Formula & Case & Method & Remark & +2/+1 transition energy with respect to the valence-band top of monoclinic HfO2 [eV] \\
\hline
an O vacancy with Mg in place of Hf beside it near the interface of monoclinic HfO2(001) on amorphous SiO2 & 0.2 Å into the monoclinic HfO2 from interface 1 & HISS & one site in one model; a metastable level in HSE06; the defect moves or rebonds away from this site; a nearby site is lower; a lower state of another sort isn't counted; involves a charge at which the stack's own anions bond to each other; the same calculation in HSE06 missed its lab check & 3.58 \\